First-principles data

Compound	Symmetry	System	Functional	Theoretical E_gap [eV]
monoclinic CrAs₂ (chromium diarsenide)	#12	-	DFT (PBEsol)	0.0
InBiS2	R-3m	-	HSE06 hybrid DFT	0.2
triclinic In₆N₂P₂SbAs	#1	-	vdW-DF3-opt2	0.0
tetragonal AgCs₅Cl₄	#139	-1.6% [001] uniaxial strain	HSE06 hybrid DFT	1.9